the reaction SiHCl3* → SiCl3* + H* on Si-terminated PtSi(011) (axes b < a < c) precovered with 3.8 PF3 per nm², 1.58 nm² cell; RPBE//rev-vdW-DF2 (remark: the layer has a lower arrangement that the search missed; the reactant is unbound in this method, so this means little); activation barrier from the adsorbed reactant: 0.62 eV
gaseous BCl2(PH3), name: dichloro(phosphine)boron; binary-encounter-Bethe (BEB) theory on Hartree-Fock orbitals with an ωB97M-V threshold (remark: this method missed its lab check); peak total electron-impact ionization cross section: 13.0 Å²
atomic Al adsorbed on Al/Ir-terminated IrAl(110) precovered with 9.8 Al per nm², 1.02 nm² cell; optB88-vdW//rev-vdW-DF2 (remark: the same calculation in rev-vdW-DF2 missed its lab check on clean surfaces; the search may have missed a lower arrangement of the layer); formation energy (against Al(s)): -0.14 eV; change in adsorption energy from the clean surface (positive if weaker): 0.78 eV
diamond-cubic germanium (Fd-3m), complex of C on a lattice site and N on a lattice site, at the measured lattice, charge -2, spin 1/2, about C1 symmetry, nucleus: Ge with 3 Ge at 2.49 to 2.53 Å, with the most spin; HSE06 hybrid DFT (remark: probably depends on the cell's size; the isotropic part lacks core polarization); isotropic ⁷³Ge hyperfine coupling a: -207 MHz; axial ⁷³Ge hyperfine coupling b (A∥ = a + 2b): -8.31 MHz
third intermediate in the aqueous cleavage of the Si-N bond of Si(NHSiH3)F2-NHSiH3 (a cluster model of silicon nitride) by HF with HCl, 3 further explicit waters, etchant at 1 mol/L, its parts already together, associative path; at this point: adduct; B3LYP-D4/C-PCM; Si-N distance (bond to the leaving group): 1.820 Å
a-In–Ga–Zn–O with cation ratio In:Ga:Zn = 1:2:1, O atom (bonded to 1 In, 1 Ga and 1 Zn; 3.23 Å from the defect) at interstitial H (charge +1; as a hydroxyl; nearest metals Ga at 2.4 Å, Ga at 2.8 Å, Ga at 2.8 Å, Zn at 2.8 Å and Ga at 2.9 Å); HSE06 on r2SCAN geometries (remark: such values missed their lab check; a learned potential made the glass; includes a lasting rearrangement of the glass); quadrupole coupling C_Q of ¹⁷O: 5.65 MHz
c-boron phosphide, Ba at the B position; r2SCAN meta-GGA; distance from the Ba atom to its nearest neighbour, P (charge +1): 2.50 Å; displacement of the Ba atom from the lattice site (charge +1): 0.74 Å; distance from the Ba atom to its nearest neighbour, P (charge 0): 2.53 Å; displacement of the Ba atom from the lattice site (charge 0): 0.76 Å; distance from the Ba atom to its nearest neighbour, P (charge -1): 2.59 Å; displacement of the Ba atom from the lattice site (charge -1): 0.74 Å
NbC (Fm-3m), Cd migration by the vacancy mechanism, on Nb's site, paired with a vacancy of Nb, rich limits set by the pure elements or spontaneous vacancies, ignoring other compounds; optB86b-vdW on r2SCAN geometries (remark: the same calculation in r2SCAN missed its lab check; an upper bound; diffusion in real samples may be far faster); activation energy of diffusion with equilibrium vacancies (Nb-rich): 7.08 eV; activation energy of diffusion with equilibrium vacancies (C-rich): 6.96 eV
the reaction AlI3* → AlI2* + I* on Al-terminated Al3Ta(110) precovered with 17.9 Ta per nm², 1.4 nm² cell; harmonic transition-state theory on RPBE//rev-vdW-DF2 (remark: an adsorbed state may be short-lived; it may split as it lands; may be too fast, as any rise to the separated fragments isn't counted; further bonds break past the saddle); log10 of the forward rate constant in s⁻¹ (200 °C): 11.7; log10 of the forward rate constant in s⁻¹ (300 °C): 11.8; log10 of the forward rate constant in s⁻¹ (400 °C): 11.9
amorphous GaZnO_x (Ga/Zn = 1/1), Ga atom (bonded to 4 O; 3.56 Å from the defect) at an O vacancy holding one H (charge -1; as H on metal; the missing O was bonded to 2 Ga and 1 Zn; nearest metals Ga at 1.7 Å, Ga at 2.0 Å, Zn at 2.2 Å, Ga at 3.6 Å and Ga at 3.6 Å); LAK on r2SCAN geometries (remark: such values missed their lab check; a learned potential made the glass; metals trap two of the electrons); quadrupole coupling C_Q of ⁷¹Ga: -11.7 MHz
polar orthorhombic (Pca21) Hf0.5Zr0.5O2 with Gd on 12.5% of the cation sites and compensating vacancies on 3.12% of the O sites, clamped to the polar phase's (111) plane at 0% biaxial strain, in its own lowest orientation, one quasi-random Hf14Zr14Gd4O62 cell; r2SCAN meta-GGA (remark: not checked against measurements); shortest edge of the pseudocubic cell: 5.107 Å; middle edge of the pseudocubic cell: 5.158 Å; longest edge of the pseudocubic cell: 5.278 Å
La-doped ferroelectric orthorhombic HfO2 (Pca2_1, 12.5% of cation sites) with charge-compensating vacancies on 3.12% of the O sites and the dopants successively filling adjacent cation planes perpendicular to the a axis, stress-free, Hf28La4O62 cell, uniform polarization reversal with the polar and spacer layers swapping roles; r2SCAN+rVV10; mean travel of the anions relative to the cations: 0.497 Å; effective charge of an anion over its travel: -1.96 e
pristine monoclinic ZrO2(-111), surface Zr atom (bonded to 6 O, and to O of the adsorbate; 0.8 Å below the adsorbate-free surface's top heavy atom) beside adsorbed atomic O, coverage 0.75 per nm²; r2SCAN ΔSCF on r2SCAN+rVV10 geometries (remark: its lab check passed, but had no case like this; its calibration, in a metal, may not carry over; less sure for a transition metal in a compound); core-level Zr 3d5/2 binding energy (from the vacuum level of the adsorbate-free surface, calibrated to one measured line): 186.62 eV
near-interface O vacancy complexed with 2 H atoms at o-Hf0.5Zr0.5O2(100)/a-Al2O3, 0.7 Å into the amorphous Al2O3 from interface 1; HSE06 hybrid DFT (remark: one site in one model; the passivant doesn't stay bonded at the defect); net spin moment (charge state +3): 1 μB; largest Hirshfeld spin of one atom, on Hf (charge state +3): 0.34 μB
initially clean GaN(10-10) with 3.0 nm⁻² of N replaced, each by 3 Br, 0.99 nm² cell; RPBE//r2SCAN+rVV10 (remark: a rebuilt layer, which a real surface needn't reach); shift of the vacuum level from the unmodified surface (against the potential deep in the slab): 1.08 eV
wurtzite AlN co-doped with Ca (16.7% of cation sites) and Si (16.7% of cation sites), (0001) film at +2% biaxial strain, one quasi-random Al32Ca8Si8N48 cell, lowest unconstrained path found for polarization reversal in 48 formula units; r2SCAN+rVV10; volume per cation site (at the transition state): 22.78 Å³; c/a ratio (at the transition state): 1.541; theoretical band gap (at the transition state): 2.9 eV
gaseous SiF(OMe)2, name: fluorodimethoxosilicon; binary-encounter-Bethe (BEB) theory on Hartree-Fock orbitals with an ωB97M-V threshold (remark: this method missed its lab check); peak total electron-impact ionization cross section: 11.5 Å²
pristine β-Si3N4(0001), surface Si atom (bonded to 4 N; 0.6 Å below the adsorbate-free surface's top heavy atom) beside reacted NF3 (split into N (on N) and 3 × F (on Si)), coverage 0.67 per nm²; r2SCAN ΔSCF on r2SCAN+rVV10 geometries (remark: its lab check passed, but had no case like this; the surface is metastable, as it has a lower form; other products may be lower); core-level Si 2p3/2 binding energy (from the vacuum level of the adsorbate-free surface, calibrated to one measured line): 107.54 eV; core-level Si 2p3/2 binding-energy shift (relative to the substrate's own line): 0.73 eV; initial-state part of the Si 2p3/2 shift (relative to the substrate's own line): 0.96 eV; final-state (screening) part of the Si 2p3/2 shift (relative to the substrate's own line): -0.23 eV
dissociation of Si3H8* into SiH3SiHSiH3* and H* on the Si-terminated HfSi(210) surface (lattice parameters b < c < a); rev-vdW-DF2 (remark: this method missed its lab check; an adsorbate has partly split; the barrier may be too low, as DFT didn't follow the whole path); activation barrier from the adsorbed reactant: 0.70 eV
P21/c monoclinic phase of ZrO2 with La dopants on 12.5% of cation sites and W co-dopants on 6.25%, stress-free, one quasi-random Zr26La4W2O64 cell; r2SCAN+rVV10 (remark: the monoclinic phase is strongly distorted); mean Bader charge of La: 2.16 e; mean Bader charge of Zr: 2.68 e; mean Bader charge of W: 3.15 e; mean Bader charge of O: -1.32 e
MgO (Fm-3m), Tc on Mg's site, charge 0, spin 1/2, about D4h symmetry, nucleus: O with 6 Mg at 2.09 to 2.10 Å, 4.7 Å from the atom with the most spin, mean of 8 alike; HSE06 hybrid DFT; isotropic ¹⁷O hyperfine coupling a: -0.55 MHz; axial ¹⁷O hyperfine coupling b (A∥ = a + 2b): -0.21 MHz; quadrupole coupling eQVzz/h of ¹⁷O: -0.05 MHz; net spin on the atom (in its Voronoi cell): 0.001 electrons
a-In–Ga–Zn–O with cation ratio In:Ga:Zn = 3:1:1, Ga atom (bonded to 5 O at 1.89 to 2.17 Å), defect-free, quenched sample 6; r2SCAN meta-GGA (remark: such values missed their lab check; a learned potential made the glass); quadrupole coupling C_Q of ⁷¹Ga: 15.6 MHz; field-gradient asymmetry η: 0.88
a shorted capacitor of wurtzite Al0.67Sc0.33N (0001) on Al(111) and under Ru(0001), 8 cation planes thick, ordered alloy with zigzag chains of the rarer cation, fcc Al and hcp Ru strained to fit the film, abrupt single-domain model; RPBE on r2SCAN+rVV10 geometries (remark: not checked against measurements; an electrode reconstructed; such voltages were far off in lab checks, mostly with the wrong sign); built-in voltage (top electron barrier minus bottom, at zero displacement field): 0.47 V
gaseous Pt(NH2)(acac), name: (acetylacetonato)(amido)platinum; G0W0@ωB97X-D3(BJ)//ωB97X-D3(BJ) (remark: not checked against measurements); binding energy of occupied level 13 (counted from the highest, with levels of like energy grouped): 14.7 eV; binding energy of occupied level 14 (counted from the highest, with levels of like energy grouped): 14.8 eV; binding energy of occupied level 15 (counted from the highest, with levels of like energy grouped): 15.1 eV; binding energy of occupied level 16 (counted from the highest, with levels of like energy grouped): 15.4 eV; binding energy of occupied level 17 (counted from the highest, with levels of like energy grouped): 16.4 eV; binding energy of occupied level 18 (counted from the highest, with levels of like energy grouped): 16.5 eV
θ-alumina, Hf at the Al position, charge 0, spin 1/2, on the Al site with 6 O at a mean 1.93 Å, about Cs symmetry, nucleus: Al with 6 O at 1.81 to 1.99 Å, 3.05 Å from the atom with the most spin, mean of 2 alike; r2SCAN on HSE06 geometries; quadrupole coupling eQVzz/h of ²⁷Al: -4.72 MHz; net spin on the atom (in its Voronoi cell): 0.011 electrons
4H-silicon carbide (P63mc), complex of vanadium at the Si position and a C-site vacancy, 4H polytype, charge +2, spin 1/2, on the hexagonal site of C and the quasi-cubic site of Si, about Cs symmetry, nucleus: V with 3 C at 1.93 to 2.06 Å, part of the defect and with the most spin; HSE06 hybrid DFT (remark: transition-metal guests' couplings missed their lab check; the orbital term is left out, and may be large); isotropic ⁵¹V hyperfine coupling a: -64.3 MHz; axial ⁵¹V hyperfine coupling b (A∥ = a + 2b): -82.6 MHz
(2×1)-reconstructed Si(100) surface with each dimer atom capped by a single H, band of the Mo-Si stretch of Si bonded to Mo and three Si (mixed with the motion of the slab's own bonds; one mode per cell) at the reacting site after the step Si-H* + Mo(NtBu)2(NMe2)2 → Si-Mo(NtBu)2(NMe2)* + HNMe2, 1.2 nm² cell; r2SCAN+rVV10 (remark: not checked against measurements; the product may have lower forms); infrared intensity (per cell, field normal to the surface): 0.0 km/mol
the gas-phase ligand exchange Rh(CH3)F5 + Al(CH3)3 → Rh(CH3)2F4 + Al(CH3)2F; ωB97M-V//ωB97X-D3(BJ); Eckart tunneling factor at the highest transition state (100 °C, quartet path): 1; Eckart tunneling factor at the highest transition state (200 °C, quartet path): 1; Eckart tunneling factor at the highest transition state (300 °C, quartet path): 1; Eckart tunneling factor at the highest transition state (400 °C, quartet path): 1
HfZrO4 (Pc), F on O's site next to Sc on Hf's site, polar orthorhombic phase, Hf and Zr in alternate (001) planes, charge -1, spin 1/2, on the O site with 2 Hf and 1 Zr at a mean 2.11 Å, about C1 symmetry, nucleus: O with 2 Hf at 2.13 to 2.27 Å and 2 Zr at 2.14 to 2.17 Å, 2.17 Å from the atom with the most spin; HSE06 hybrid DFT; principal ¹⁷O hyperfine value (smallest in size): -0.42 MHz; principal ¹⁷O hyperfine value (middle in size): -1.24 MHz; principal ¹⁷O hyperfine value (largest in size): -17.0 MHz; core-polarization part of the isotropic ¹⁷O hyperfine coupling: 3.06 MHz
Mo diffusion along the coincidence interface of Ru(0001) with O-terminated α-quartz SiO2(0001), matched at 13:4 surface cells, rotated by 13.9°, SiO2 strained by -0.9% and -0.9%; RPBE (remark: the same calculation in r2SCAN missed its lab check; an idealized interface); energy of the substitutional Mo above the most stable state of Mo there: 0.00 eV; energy of the pair of substitutional Mo and a vacancy on Ru sites above the most stable state of Mo there: 0.41 eV
Zr-for-Al substitution at the (21-30) 180° domain wall of wurtzite-structure AlN, an IDB* with a kink every 2½ cells, whose step moves those kinks, charge +1, one defect per 123 Å² of wall; r2SCAN on r2SCAN+rVV10 geometries (remark: not checked against measurements; uncorrected for its images' field, which can attract the wall); barrier for the wall to step through the defect (easier direction): 1.012 eV; barrier for the wall to step through the defect (harder direction): 1.021 eV; highest overall climb for the wall to pass the defect (easier direction): 1.576 eV; highest overall climb for the wall to pass the defect (harder direction): 1.576 eV
amorphous InZnO_x (In/Zn = 5/1), Zn atom (bonded to 4 O; to 5 O without the defect; 3.13 Å from the defect) at an O vacancy (charge 0; the missing O was bonded to 4 In; nearest metals In at 1.9 Å, In at 2.3 Å, In at 2.5 Å, In at 2.7 Å and Zn at 3.1 Å); HSE06 on r2SCAN geometries (remark: such values missed their lab check; a learned potential made the glass; it may ionize in a larger cell); quadrupole coupling C_Q of ⁶⁷Zn: 45.2 MHz